Q: What does r2SCAN on PBEsol geometries give for randomly placed Nb atoms on Al sites in Al [Fm-3m] (12.0 per 100 lattice sites)?
A: The DOS at E$_F$ is 0.42 states/(eV atom).

Task: estimate the RPBE on rescaled r2SCAN geometries result for a freestanding 0.44 nm (110) film of Ru$_2$Al$_3$ intermetallic [I4/mmm] (2-atomic-layer-thick film) (remark: functionals differ widely on its moments).
Answer: DOS at E$_F$ 0.891 states/(eV atom)

Q: What does PBEsol give for disorder due to antisite defects in vanadium disilicide [P6$_2$22] (chemical long-range order 0.76 (1 ordered, 0 random), spin-polarized from a ferromagnetic start)?
A: The DOS at E$_F$ is 0.50 states/(eV atom) and the energy per atom relative to the perfect crystal is 0.213 eV atom⁻¹.

Task: estimate the LDA on PBEsol geometries result for randomly placed Ti atoms on Al sites in CuAl2 [I4/mcm] (11.9 per 100 lattice sites, or 18% of the Al sites).
Answer: DOS at E$_F$ 0.52 states/(eV atom)